First-principles data

MgZn2O3 in I-4m2, no. 119
functional: DFT (PBEsol)
density: 4.744 g/cm³
mean distance to the nearest neighbour: 1.972 Å
lattice constant a: 3.242 Å
lattice constant c: 13.53 Å
mean distance from the O site to its 4 nearest neighbours: 1.974 Å